Computed values

Compound & Space group & Case & Functional & Remark & Enthalpy of formation [eV atom⁻¹] \\
\hline
TiMo₃N₄ (titanium molybdenum nitride) & P6̄m2 & - & GGA-PBE & - & -0.70 \\
cesium selenide & Pnma & initial structure: P21/c & GGA-PBEsol & - & -1.09 \\
Eu₃PBi & P6̄m2 & - & PET-OMat-S (machine-learned potential) & - & -0.76 \\
Na₂Mn₂AsSb & P4mm & - & PET-OMat-S (machine-learned potential) & doubtful: it relaxed to a cell whose proportions differ from the given one's by over 8% & -0.20 \\